When Cs$_{2}$S (P6$_{3}$/mmc, No. 194) (at the lattice parameters of Cs$_{2}$Se) is calculated with GGA-PBEsol, the C$_{11}$ is 19.45 GPa, the C$_{12}$ is 20.20 GPa, the C$_{13}$ is 4.27 GPa, the C$_{33}$ is 16.60 GPa and the C$_{44}$ is 9.09 GPa.